Sr₂LiGe₃ (space group Pnnm, #58) by r2SCAN => bulk elastic modulus 43 GPa
AgGe₃Te₄ (space group Pm, #6) by r2SCAN => bulk elastic modulus 37 GPa
PdLaSb (space group P6₃/mmc, #194) by r2SCAN => bulk elastic modulus 85 GPa
DyNiSi2 (space group Cmcm) by r2SCAN => bulk elastic modulus 134 GPa
Sn₆CuNd₂ (space group Cmmm, #65) by r2SCAN => bulk elastic modulus 63 GPa
HfSc₅N₅ (space group Cm, #8) by r2SCAN => bulk elastic modulus 185 GPa
silicon monoarsenide (space group P6₃/mmc, #194) by r2SCAN => bulk elastic modulus 29 GPa
Ge₂Se (space group Cmcm, #63) by r²SCAN+D4 => bulk elastic modulus 35 GPa
SnCeOS₂ (space group P4/nmm, #129) by r2SCAN => bulk elastic modulus 63 GPa
monoclinic YLiO₂ by r2SCAN => bulk elastic modulus 112 GPa
Cd₄TeSe₂S (space group I4̄2m, #121) by r²SCAN+rVV10 => bulk elastic modulus 53 GPa
SnInS₃ (space group P3̄1m, #162) by r²SCAN+rVV10 => bulk elastic modulus 32 GPa
ScAuO₂ (space group P6₃/mmc, #194) by r²SCAN+U+rVV10 => bulk elastic modulus 155 GPa
InAu₂Th₂ (space group P4/mbm, #127) by r2SCAN => bulk elastic modulus 103 GPa
AlSc₃ (space group P6₃/mmc, #194) by r2SCAN => bulk elastic modulus 69 GPa
AlAu₃Sc₄ (space group R3̄m, #166) by r²SCAN+rVV10 => bulk elastic modulus 108 GPa
Ru5Si3 (space group Pbam) by PBEsol => bulk elastic modulus 276 GPa
HfY₃N₄ (space group Cmmm, #65) by r2SCAN => bulk elastic modulus 196 GPa
TiLuSi (space group P4/nmm, #129) by r2SCAN => bulk elastic modulus 102 GPa
AlCdAsSe (space group R3m, #160) by LDA => bulk elastic modulus 66 GPa
olivine-type ZnEr₂S₄ by r²SCAN+rVV10 => bulk elastic modulus 76 GPa
BeAg₂SiSe₄ (space group I4̄, #82) by r²SCAN+rVV10 => bulk elastic modulus 64 GPa
Cu₃Co₂ (space group R3̄m, #166) by r2SCAN => bulk elastic modulus 177 GPa
HfGeTe₄ (space group Cmc2₁, #36) by r²SCAN+D4 => bulk elastic modulus 26 GPa
columbite-type nickel(II) metavanadate by r²SCAN+U => bulk elastic modulus 168 GPa
nevskite (bismuth monoselenide) by r²SCAN+D4 => bulk elastic modulus 33 GPa
Ca3CuAg2 (space group Pnma) by r²SCAN+rVV10 => bulk elastic modulus 39 GPa
InAl3N4 (space group Cm) by r2SCAN => bulk elastic modulus 191 GPa
FeLaSi₂ (space group Cmcm, #63) by r2SCAN => bulk elastic modulus 96 GPa
TlAgTe2 (space group P4/nmm) by r2SCAN => bulk elastic modulus 30 GPa
Sn₃Sr₉O₂ (space group P4/mmm, #123) by r²SCAN+rVV10 => bulk elastic modulus 39 GPa
CaSO4 (space group Cmcm) by r2SCAN => bulk elastic modulus 47 GPa [observed: bulk modulus 54 GPa (anhydrite)]